Computed values

amorphous InGaZnO4 (cooled at 270 K/ps), Ga atom (bonded to 4 O at 1.82 to 1.90 Å) (the higher in coupling of 2 such), defect-free, quenched sample 6 by DFT-r2SCAN (remark: such values missed their lab check; a learned potential made the glass) → quadrupole coupling C_Q of ⁷¹Ga 20.6 MHz, field-gradient asymmetry η 0.39